We ran r2SCAN on FeB-type lanthanum monosilicide and found that its net spin moment is 0.00 μ_B/atom.
When K2ZrGe2O7 (No. 15) is calculated with r2SCAN, the net spin moment is 0.00 μ_B/atom.
We ran r2SCAN+rVV10 on Nd2CuTe4 (No. 4) (remark: 4f moments left out) and found that its net spin moment is 0.00 μ_B/atom.
We ran HSE06 on CaO3 (Aea2) and found that its net spin moment is 0.00 μ_B/atom.
When sodium metagermanate (No. 36) is calculated with HSE06, the net spin moment is 0.00 μ_B/atom.
We ran r2SCAN on NiIrGe2 (No. 26) and found that its net spin moment is 0.00 μ_B/atom.
When CaNiGe (No. 129) is calculated with r2SCAN, the net spin moment is 0.00 μ_B/atom.
When Sc3TaRu4 (No. 139) is calculated with r2SCAN, the net spin moment is 0.00 μ_B/atom.
We ran r2SCAN on Ti6BN3 (No. 11) and found that its net spin moment is 0.00 μ_B/atom.
We ran r2SCAN on PtAsBr (No. 131) and found that its net spin moment is 0.00 μ_B/atom.
When Ti4CN3 (R-3m) is calculated with r2SCAN+rVV10, the net spin moment is 0.00 μ_B/atom.
When Cd2SiO4 (Fddd) is calculated with r2SCAN+rVV10, the net spin moment is 0.00 μ_B/atom.